Computed values

DFT (r2SCAN) predicts that cubic lanthanum stannate [Fd-3m, #227] (-3% strain along [001], no Poisson relaxation) has a mean distance to the nearest neighbour of 2.126 Å, a shortest distance from Sn to its first shell of neighbours of 2.057 Å and a longest distance from Sn to its first shell of neighbours of 2.073 Å.

r2SCAN+D3(BJ) predicts that trigonal MoTiS2Se2 [P3m1, #156] (+3% strain along [11-20], no Poisson relaxation) has a mean distance to the nearest neighbour of 2.458 Å, a shortest distance from S to its first shell of neighbours of 2.408 Å and a longest distance from S to its first shell of neighbours of 2.447 Å.

DFT (PBEsol) gives cubic Ru3As [Pm-3n, #223] (constrained to the Fe3As lattice) a mean distance to the nearest neighbour of 2.334 Å and a mean distance from the Ru site to its 14 nearest neighbours of 2.635 Å.

DFT (r2SCAN) predicts that tetragonal Sn2NiPd [P4mm, #99] (+4.5% (001) biaxial strain, out-of-plane dimension fixed) has a mean distance to the nearest neighbour of 2.655 Å, a shortest distance from Ni to its first shell of neighbours of 2.683 Å and a longest distance from Ni to its first shell of neighbours of 2.812 Å.

DFT (r2SCAN) predicts that antipolar orthorhombic zirconium dioxide (sheared by +4.5% between the [010] and [001] axes) has a mean distance to the nearest neighbour of 2.079 Å, a shortest distance from Zr to its first shell of neighbours of 2.036 Å and a longest distance from Zr to its first shell of neighbours of 2.261 Å.

DFT (r2SCAN) predicts that rhombohedral BiInAg [R3m, #160] (constrained to the AgInSb lattice) has a mean distance to the nearest neighbour of 2.891 Å and a mean distance from the Bi site to its 12 nearest neighbours of 3.318 Å.

DFT (r2SCAN) predicts that tetragonal Ni2CrCd5O8 [P4/mmm, #123] (constrained to the Mg5CrNi2O8 lattice) has a mean distance to the nearest neighbour of 2.025 Å and a mean distance from the Cd site to its 6 nearest neighbours of 2.119 Å.

DFT (PBEsol) gives cubic GaIn3Ir8Fe4 [Pm-3m, #221] (constrained to the Fe4Co8In3Ga lattice) a mean distance to the nearest neighbour of 2.488 Å and a mean distance from the Ir site to its 14 nearest neighbours of 2.686 Å.

hybrid DFT (HSE06) gives monoclinic tungsten(VI) oxide [P2_1/c, #14] (sheared by +4.5% between the [010] and [001] axes) a mean distance to the nearest neighbour of 1.778 Å, a shortest distance from O to its first shell of neighbours of 1.761 Å and a longest distance from O to its first shell of neighbours of 1.973 Å.

DFT (PBEsol) gives rhombohedral CaSb2RuO6 [R3, #146] (-4.5% strain along [0001], no Poisson relaxation) a mean distance to the nearest neighbour of 2.048 Å, a shortest distance from Ca to its first shell of neighbours of 2.189 Å and a longest distance from Ca to its first shell of neighbours of 2.377 Å.

HSE06+D3 gives Bi2Sb4SeTe8 [P3m1] (+4.5% shear strain between [1-100] and [11-20]) a mean distance to the nearest neighbour of 2.973 Å, a shortest distance from Bi to its first shell of neighbours of 3.013 Å and a longest distance from Bi to its first shell of neighbours of 3.225 Å.

r2SCAN+D3(BJ) gives rhombohedral PtN2O2 [R-3m, #166] (+2.4% strain along [1-100], no Poisson relaxation) a mean distance to the nearest neighbour of 1.669 Å, a shortest distance from Pt to its first shell of neighbours of 2.043 Å and a longest distance from Pt to its first shell of neighbours of 2.056 Å.

DFT (r2SCAN) predicts that NbRuFeIn [F-43m] (+3% biaxial strain in the (001) plane, other dimensions held) has a mean distance to the nearest neighbour of 2.753 Å, a shortest distance from In to its first shell of neighbours of 2.753 Å and a longest distance from In to its first shell of neighbours of 2.753 Å.

DFT (PBEsol) gives LiAgHgSiS4 [Pc] (on the lattice of LiAgHgSiSe4) a mean distance to the nearest neighbour of 2.333 Å and a mean distance from the S site to its 4 nearest neighbours of 2.529 Å.

hybrid DFT (HSE06) gives tetragonal ZnHgMg2S4 [I-42m, #121] (sheared by +2.25% between the [100] and [001] axes) a mean distance to the nearest neighbour of 2.403 Å, a shortest distance from Hg to its first shell of neighbours of 2.565 Å and a longest distance from Hg to its first shell of neighbours of 2.566 Å.

r2SCAN+D3(BJ) predicts that monoclinic Sb2PTe3 [Cm, #8] (+1% strain along [001], no Poisson relaxation) has a mean distance to the nearest neighbour of 2.776 Å, a shortest distance from P to its first shell of neighbours of 2.529 Å and a longest distance from P to its first shell of neighbours of 3.135 Å.

DFT (PBEsol) gives tetragonal SnMgCs2Se4 [I-42m, #121] (constrained to the Cs2MgSnTe4 lattice) a mean distance to the nearest neighbour of 2.877 Å and a mean distance from the Se site to its 2 nearest neighbours of 2.648 Å.

DFT (PBEsol) gives tetragonal Cd2GaFe3 [P4/mmm, #123] (constrained to the Fe3GaAl2 lattice) a mean distance to the nearest neighbour of 2.434 Å and a mean distance from the Cd site to its 8 nearest neighbours of 2.529 Å.

DFT (r2SCAN) predicts that Y5AgSe8 [I-4] (+1.12% shear strain between [001] and [100]) has a mean distance to the nearest neighbour of 2.844 Å, a shortest distance from Y to its first shell of neighbours of 2.841 Å and a longest distance from Y to its first shell of neighbours of 3.288 Å.

DFT (r2SCAN) predicts that RuAl2 [I4/mmm] (+2% uniaxial strain along [110], other dimensions held) has a mean distance to the nearest neighbour of 2.585 Å, a shortest distance from Ru to its first shell of neighbours of 2.585 Å and a longest distance from Ru to its first shell of neighbours of 3.153 Å.

DFT (r2SCAN) predicts that tetragonal ZrBa2O4 [I4/mmm, #139] (constrained to the Ba2AlO4 lattice) has a mean distance to the nearest neighbour of 2.163 Å and a mean distance from the Zr site to its 6 nearest neighbours of 2.018 Å.

DFT (r2SCAN) predicts that Ga2Al3O8 [C2/m] (-1.5% uniaxial strain along [100], other dimensions held) has a mean distance to the nearest neighbour of 1.851 Å, a shortest distance from Al to its first shell of neighbours of 1.864 Å and a longest distance from Al to its first shell of neighbours of 1.946 Å.

DFT (r2SCAN) predicts that tetragonal Au8WNb [P4/m, #83] (constrained to the NbWPd8 lattice) has a mean distance to the nearest neighbour of 2.724 Å and a mean distance from the Au site to its 12 nearest neighbours of 2.776 Å.

DFT (r2SCAN) gives monoclinic CuOF [C2/m, #12] (constrained to the AgOF lattice) a mean distance to the nearest neighbour of 1.755 Å and a mean distance from the Cu site to its 6 nearest neighbours of 2.333 Å.

DFT (r2SCAN) gives delafossite CoPdO2 (sheared by +4.5% between the [1-100] and [0001] axes) a mean distance to the nearest neighbour of 1.917 Å, a shortest distance from Co to its first shell of neighbours of 1.889 Å and a longest distance from Co to its first shell of neighbours of 1.900 Å.

DFT (r2SCAN) gives cubic MnTlBr3 [Pm-3m, #221] (constrained to the TlMnCl3 lattice) a mean distance to the nearest neighbour of 2.707 Å and a mean distance from the Br site to its 2 nearest neighbours of 2.500 Å.

DFT (r2SCAN) gives monoclinic Sn8PdAgNi4 [C2/m, #12] (-3% (001) biaxial strain, out-of-plane dimension fixed) a mean distance to the nearest neighbour of 2.567 Å, a shortest distance from Ag to its first shell of neighbours of 2.560 Å and a longest distance from Ag to its first shell of neighbours of 2.819 Å.

hybrid DFT (HSE06) predicts that orthorhombic scandium(III) telluride [Fddd, #70] (sheared by +1.2% between the [100] and [001] axes) has a mean distance to the nearest neighbour of 2.899 Å, a shortest distance from Te to its first shell of neighbours of 2.892 Å and a longest distance from Te to its first shell of neighbours of 2.968 Å.

DFT (PBEsol) predicts that orthorhombic Ni5PdFe2 [Pbam, #55] (+1% (001) biaxial strain, out-of-plane dimension fixed) has a mean distance to the nearest neighbour of 2.469 Å, a shortest distance from Fe to its first shell of neighbours of 2.446 Å and a longest distance from Fe to its first shell of neighbours of 2.641 Å.

hybrid DFT (HSE06) predicts that coesite (silica) (+1.6% (010) biaxial strain, out-of-plane dimension fixed) has a mean distance to the nearest neighbour of 1.619 Å, a shortest distance from Si to its first shell of neighbours of 1.614 Å and a longest distance from Si to its first shell of neighbours of 1.628 Å.

r2SCAN+D3(BJ) gives V5Se2 [I4/mmm] (+1.5% shear strain between [100] and [001]) a mean distance to the nearest neighbour of 2.535 Å, a shortest distance from Se to its first shell of neighbours of 2.494 Å and a longest distance from Se to its first shell of neighbours of 2.628 Å.

DFT (PBEsol) gives cubic InNi4BaO7 [F-43m, #216] (↑↑↓↓ spin order) a mean distance to the nearest neighbour of 1.993 Å.